AlCo2Sc2 (Immm) by vdW-DF-cx => DOS near EF (about ±0.2 eV) 0.807 states/eV per atom
Li3VO4 (P2/c), -1% uniaxial strain along [010] by DFT (PBEsol) => effective mass of electrons 3.23 m_e